Computed values

Nb4ReMo (Cmmm, orthorhombic)
functional: PET-OMat-S (machine-learned potential)
remark: without LO-TO splitting
highest zone-center phonon: 244 cm-1

TiNb6Au (Amm2, orthorhombic)
functional: PBEsol
volume: 17.2 Å³/atom

C20H20S2 (P-1, triclinic), at 2 GPa
functional: r2SCAN+D3(BJ)
lowest optical phonon at the zone centre (negative if imaginary): 62.14 cm⁻¹

FeTlAl (I4mm, tetragonal)
functional: MGGAC
density of states within about 0.2 eV of the Fermi level: 0.485 states/eV per atom
mean Fermi velocity: 5.573 10⁵ m/s
spin polarisation near the Fermi level: -15.43 %
largest spin moment on one atom: 2.426 μB

MnPd2Au (Fm-3m, cubic)
functional: PBEsol+SOC
magnetic moment: 1.14 μB/atom

TaNbPd (P4/nmm), -4.5% biaxial strain in the (001) plane
functional: r²SCAN
strain normal to the (001) plane: 5.963 %

WFe3Si2 (P4/mmm), at 12 GPa
functional: PET-OMAD-S (machine-learned potential)
volume: 10.6 Å³/atom

Sn3In6Te11Se (Cm, monoclinic)
functional: r2SCAN+rVV10
density: 6.419 g/cm³
mean distance to the nearest neighbour: 2.932 Å
lattice constant a: 7.415 Å
lattice constant b: 12.85 Å
lattice constant c: 13.95 Å
β of the conventional cell: 100.2 °